DFT results

Formula, Space group, Method, Remark, Calculated bandgap energy [eV], experiment
FeSc2Al2O6N, P6_3mc, r²SCAN+U, -, 2.09, -
TiO2(N2O4), P-1, r²SCAN+U+rVV10, -, 2.65, -
BaMn2N2, C2/c, HSE06 hybrid DFT, -, 1.81, -
CoF3, Pnma, r²SCAN+U, -, 2.36, -
V3O4, I4_1md, r2SCAN meta-GGA, -, 0.40, -
Hg3AuSi2OF13, P1, HSEsol, -, 2.56, -
Ga3AlN4, I-42m, HSE06 hybrid DFT, -, 3.63, "Al0.25Ga0.75N (alloy): optical gap 4.2 eV (film, nanostructure, 10 K, approximate absorption edge, waveguide layer in GaN quantum dot heterostructure, photoluminescence excitation)"
Y2Zr2O7, P-1, r²SCANh, -, 4.77, -
BaY2WTe6, P-1, r2SCAN meta-GGA, -, 0.00, -
BiAsS3, Pnma, r²SCAN+rVV10, -, 0.89, -
TeSeO, P-1, r²SCAN+rVV10, -, 1.46, -
PbHg2F6, Cmce, GW (G0W0@r²SCAN), -, 3.75, -
TmCrGe, Pnma, r2SCAN meta-GGA, 4f levels left out, 0.00, -
AgBBr4, I-4, r2SCAN meta-GGA, -, 3.87, -
Fe4Rh3Pd, Im-3m, r2SCAN meta-GGA, -, 0.00, -
FeCo4Pt, P-6, r2SCAN meta-GGA, -, 0.00, -
ZnTe2O3F4, Pmn2_1, HSE06+D3, -, 5.03, -
Ba2LaSc2AlO8, Pmc2_1, HSE06 hybrid DFT, -, 5.00, -
BaFeN, Cmcm, HSE06 hybrid DFT, -, 0.29, -
MgNi3Mn2O8, Imm2, r²SCAN+U, -, 1.09, -
ZnAlN, P6_3/mmc, r2SCAN meta-GGA, -, 0.00, -
Ge3N4, R-3m, HSE06 hybrid DFT, -, 3.68, -
Ga2TeSe2, I4_1md, G0W0 with spin-orbit coupling, -, 2.80, -
Cs4MnFe3O8, P1, HSE06 hybrid DFT, -, 2.85, -